Compound & Space group & Case & Functional & Remark & Result & expt. \\
\hline
CoNi3Cu2Al6 & Amm2 & - & r2SCAN+rVV10+SOC & - & DOS near E$_F$ (about ±0.4 eV) 0.374 states/eV per atom & - \\
Co1 Ir3 Ti4 & Cmmm & - & DFT-PBEsol & - & total magnetic moment per atom 0.15 Bohr magnetons per atom & - \\
Ge1 Hf1 Ni1(11-20) & P6$_3$mc & thickness t = 8.1 Å & TM & - & DOS near E$_F$ (about ±0.2 eV) 0.662 states/eV per atom & - \\
Ce1 Sb1 Te1(001) & P4/nmm & thickness t = 9.0 Å & PBEsol+SOC & - & total magnetic moment per atom 0.17 Bohr magnetons per atom & - \\
Mo1 W5(110) & P4/mmm & thickness t = 8.9 Å & MACE-MPA-0 (machine-learned potential) & - & surface energy σ 3.20 J/m² & - \\
Al6 Ca1 Pt4 & P-6m2 & neutral Al-on-Ca antisite defect (AlCa), 66 atoms per supercell, pure elements as reference & BEEF-vdW & doubtful: it includes the strain energy of another functional's geometry & formation enthalpy 2.53 eV & - \\
Cu2 Mo1 Ni1 & P4mm & - & DFT (LDA) & - & calculated bandgap energy 0.00 eV & - \\
Co2 Pd3 & R-3m & - & PBEsol+DMFT & - & largest paramagnetic-state d-shell local moment at long times 1.495 μB; max. instantaneous d moment 1.902 μB; quasiparticle mass renormalisation 3.058 & - \\
Cu1 Gd1 O4 Y1 & Cmcm & - & DFT-PBEsol & - & V/N 12.3 A^3/atom & - \\
Bi2 Ge1 Rh3 & Cm & Cd substituting for Bi (CdBi), 1 in every 12 substituted & DFT-PBEsol & - & DOS near E$_F$ (about ±0.4 eV) 0.525 states/eV per atom & - \\
ordered Sn$_{0.75}$Ge$_{0.25}$O$_2$ & Cm & neutral Ge-on-Sn antisite defect (GeSn) (site 3 of 3), 36 atoms/cell & DD-r2SCANH & - & calculated max. energy gap near E$_F$ 5.218 eV; calculated ε(lowest unoccupied) − ε(highest occupied) 5.218 eV & - \\
chromium monoboride(100) & Cmcm & thickness t = 5.8 Å & DFT-HSE06 & - & calculated bandgap energy 0.00 eV & bulk CrB (orthorhombic, Bf type, Cmcm): band gap = 0 eV (metallic, no gap) \\